DFT results

With r2SCAN+rVV10//rev-vdW-DF2, we obtain for the reaction Al(CH3)2Cl* → Al(CH3)2* + Cl* on Al/Ni-terminated NiAl(110) (remark: this method puts whole depositions too far uphill) a reaction energy for separately adsorbed reactants and products of 0.05 eV.
Calculations on the elementary step Al(N(CH<sub>3</sub>)<sub>2</sub>)Cl* → N(CH<sub>3</sub>)<sub>2</sub>* + AlCl* over CoAl(110) (Al/Co-terminated) with rev-vdW-DF2 (remark: this method puts whole depositions too far uphill) yield a reaction energy for separately adsorbed reactants and products of 0.18 eV.
With r2SCAN+rVV10, we obtain for the etch step Cl2(g) → 2 Cl (each on 3 Ti) (Cl2 breaking its Cl-Cl bond) on clean (0001) surface of titanium (1.19 nm^2 surface supercell) (remark: not checked against measurements; r2SCAN+rVV10's magnetism here may be an artefact) a ΔE from the separated reactants to the product of -7.60 eV.
Calculations on the reaction Ti(N(CH3)2)2(Cp)* → Ti(N(CH3)2)(Cp)* + N(CH3)2* on Al-terminated γ-TiAl(110) with rev-vdW-DF2 (remark: this method puts whole depositions too far uphill) yield a reaction energy for separately adsorbed reactants and products of -0.30 eV.
With optB88-vdW//rev-vdW-DF2, we obtain for the elementary step AlCl2F* → AlCl2* + F* at the Al/Rh-terminated (110) surface of RhAl (remark: this method puts whole depositions too far uphill) a reaction energy for separately adsorbed reactants and products of 0.61 eV.
With rev-vdW-DF2, we obtain for Ta(NH<sub>2</sub>)F<sub>2</sub>* → Ta(HF)(NH)F* on the N-terminated ε-TaN(10-11) surface (remark: this method puts whole depositions too far uphill) a reaction energy for separately adsorbed reactants and products of 1.60 eV.
With ωB97M-V//r2SCAN+rVV10, we obtain for the reaction OH* + PhPO3H2 → C6H6O3P* + H2O (PhPO3H2 = phenylphosphonic acid) on amorphous SiO2 with 4.1 OH per nm² (1.45 nm² cell) (remark: not checked against measurements; one patch of a glass that a learned potential made; the slab has a lower form) a ΔE<sub>r</sub> for forming the adsorbed products from the non-interacting reactants of -1.34 eV, a ΔE<sub>rxn</sub> (separated reactants → separated products) of -0.68 eV, an overall reaction energy, separated reactants to separated products (annealed surface) of -0.96 eV and a gaseous product desorption energy of 0.66 eV.
With RPBE//rev-vdW-DF2, we obtain for the reaction Rh(cyclo[CH2CH2CHCHCH2CHCHCH])(EtCp)* → Rh(EtCp)* + cyclo[CH2CH2CHCHCH2CHCHCH]* on Rh(211) (remark: this method puts whole depositions too far uphill) a reaction energy for separately adsorbed reactants and products of -1.53 eV.
With r2SCAN+rVV10//rev-vdW-DF2, we obtain for the CH<sub>2</sub>NH<sub>2</sub>* fragmentation step giving CH<sub>2</sub>* + NH<sub>2</sub>* on an W(110) slab (remark: not checked against measurements) a reaction energy for separately adsorbed reactants and products of -1.18 eV.
Calculations on the reaction [C2F3O2]* + HfCl4 → Cl* + [C2F3O2]HfCl3* at a full inhibitor layer of CF3COOH (bound by CF3COOH + OH* → C2O2F3* + H2O; 4.2 per nm²), less one molecule per cell, on amorphous HfO<sub>2</sub> surface with an OH density of 6.7 nm⁻² (simulation cell cross-section 1.19 nm²) with rev-vdW-DF2//r2SCAN+rVV10 (remark: not checked against measurements; one patch of a glass that a learned potential made) yield a ΔE<sub>r</sub> for forming the adsorbed products from the non-interacting reactants of -0.21 eV.
Calculations on the etch step F(g) → F (on the site's own Ge), with none of the surface's bonds parted (the first reaction of F• near the Ge-Ge back bond of (*Ge)2GeF2; once the site has reacted with 1 F2) on F-terminated Si<sub>0.5</sub>Ge<sub>0.5</sub>(100)-(2×1) surface with one F per dimer atom (1.22 nm^2 surface supercell) with rev-vdW-DF2//r2SCAN+rVV10 (remark: not checked against measurements; its electronic state is in doubt; one random arrangement of the alloy) yield a ΔE from the separated reactants to the product of -3.43 eV.
Calculations on the reaction pyridine → C5H5N(H)* (in which the surface's O-H bond parts, with what it took from the surface in brackets) on amorphous MoO<sub>3</sub> with an OH density of 4.1 nm⁻², as a model of native Mo oxide (simulation cell cross-section 1.46 nm²) with optB88-vdW//r2SCAN+rVV10 (remark: not checked against measurements; one patch of a glass that a learned potential made; other bonds change too) yield a ΔE<sub>r</sub> for forming the adsorbed products from the non-interacting reactants of -1.87 eV.
Calculations on the reaction benzotriazole → C6H4N3* + H* (by C-H scission) on clean copper (111) surface (simulation cell cross-section 0.88 nm²) with optB88-vdW//r2SCAN+rVV10 (remark: not checked against measurements) yield a ΔE<sub>r</sub> for forming the adsorbed products from the non-interacting reactants of -0.30 eV.
Calculations on adsorbed TiBr<sub>4</sub> + adsorbed H → adsorbed TiBr<sub>3</sub> + adsorbed HBr on Al-terminated Al<sub>3</sub>Ti(110) with rev-vdW-DF2 (remark: this method puts whole depositions too far uphill; the program warned about an electronic state) yield a reaction energy for separately adsorbed reactants and products of 1.59 eV.
With r2SCAN+rVV10, we obtain for the reaction Si-CH3 + NH3 → Si-NH2 + CH4 of one molecule with one Si-CH3 bond in amorphous SiC:H with a hydrogen content of 42 at.% (simulation cell Si<sub>40</sub>C<sub>44</sub>H<sub>60</sub>) (at a representative 1.89 Å Si–C bond, with the attacked Si coordinated by 4 C, and the leaving C by 3 H and 1 Si at 104°, 109° and 122° to that bond) (remark: this method missed its lab check on reaction energies; the glass is a bond-switching model) an energy of reaction (referenced to the free gas and pristine glass, with the byproduct desorbed to the gas phase, negative when favorable) of -0.76 eV.
Calculations on CCCCC* dissociation into CCCC* and C* on Mo(321) with rev-vdW-DF2 (remark: not checked against measurements) yield a reaction energy for separately adsorbed reactants and products of 0.04 eV.
With r2SCAN+rVV10//rev-vdW-DF2, we obtain for CH<sub>2</sub>NH(ads) → CH<sub>2</sub>N(ads) + H(ads) on Si-terminated TaSi<sub>2</sub>(10-12) (remark: not checked against measurements; the surface itself rearranges) a reaction energy for separately adsorbed reactants and products of -0.20 eV.
Calculations on the transfer of one hydrogen atom from adsorbed Mo(NH)(PF<sub>3</sub>) to the Mo/N-terminated β-Mo<sub>2</sub>N(001) surface to leave adsorbed MoN(PF<sub>3</sub>) with r2SCAN+rVV10//rev-vdW-DF2 (remark: this method puts whole depositions too far uphill) yield a reaction energy for separately adsorbed reactants and products of 0.43 eV.
Calculations on the reaction SiH2(NEt2)2 → C8H21N2Si* + H* (by C-H scission; SiH2(NEt2)2 = bis(diethylamino)silane) at a full inhibitor layer of (dimethylamino)trimethylsilane (bound by SiMe3(NMe2) → SiC5H14N* + ½ H2; 1.9 per nm²) on clean ruthenium (0001) surface (simulation cell cross-section 1.57 nm²) with r2SCAN+rVV10 (remark: not checked against measurements; the inhibitors move aside, over an unknown barrier) yield a ΔE<sub>r</sub> for forming the adsorbed products from the non-interacting reactants of -0.45 eV.
With rev-vdW-DF2 on r2SCAN+rVV10 geometries, we obtain for the reaction Si-OH + HF → Si-F + H2O of one molecule with one Si-OH bond in SiO<sub>2</sub> glass with six Si atoms per OH group (represented by Si<sub>36</sub>O<sub>75</sub>H<sub>6</sub>) (one representative site: d(Si–O) = 1.61 Å, ∠Si–O–H = 127°, attacked Si neighbors 4 O, leaving O neighbors 1 H + 1 Si) (remark: the same calculation in r2SCAN+rVV10 missed its lab check on reaction energies; the glass is a bond-switching model) an energy of reaction (referenced to the free gas and pristine glass, with the byproduct desorbed to the gas phase, negative when favorable) of -0.23 eV.
Calculations on the reaction Si-O + NH3 → Si-NH2 + H-O of one molecule with one Si-O bond in fluorinated silicate glass (SiOF) containing 7 at.% F (Si<sub>36</sub>F<sub>8</sub>O<sub>68</sub> cell) (attack at Si 4-fold coordinated by O, leaving O 2-fold coordinated by Si with a 123° bond angle, one 1.63 Å bond chosen for low TS and product energies) with r2SCAN on r2SCAN+rVV10 geometries (remark: the same calculation in r2SCAN+rVV10 missed its lab check on reaction energies; the glass is a bond-switching model) yield a net reaction energy E<sub>rxn</sub> (reference: molecule in vacuum and empty glass matrix, negative values favorable) of 0.15 eV.
Calculations on the reaction CNH* → NH* + C* on Al-terminated RuAl(100) with optB88-vdW//rev-vdW-DF2 (remark: not checked against measurements) yield a reaction energy for separately adsorbed reactants and products of 0.20 eV.
Calculations on the reaction N-H* + Ti(NMe2)4 → N-Ti(NMe2)3* + HNMe2 (Ti(NMe2)4 = tetrakis(dimethylamido)titanium) on amorphous Si<sub>3</sub>N<sub>4</sub>, surface groups: 4.3 NH<sub>2</sub>/nm² + 4.3 NH/nm² (simulation cell cross-section 1.16 nm²) with rev-vdW-DF2//r2SCAN+rVV10 (remark: not checked against measurements; its edge-sharing tetrahedra may be unusually reactive; one patch of a glass that a learned potential made; the slab has a lower form) yield a ΔE<sub>r</sub> for forming the adsorbed products from the non-interacting reactants of -0.68 eV, a ΔE<sub>rxn</sub> (separated reactants → separated products) of -0.52 eV and a gaseous product desorption energy of 0.15 eV.
With rev-vdW-DF2//r2SCAN+rVV10, we obtain for the reaction Cl* + H* → HCl(g) (recombinative desorption) with one atom from each of two neighbouring top atoms that aren't dimerised (SiH-Cl and SiH-H) on otherwise H-covered Si(001)-2×1 under −1.5% in-plane strain (periodic surface cell, 2.29 nm²) (remark: not checked against measurements) a reaction energy to the separated products of 0.85 eV, a surface reaction energy excluding product desorption of 0.73 eV and a ΔE<sub>des</sub> of the gaseous product of 0.12 eV.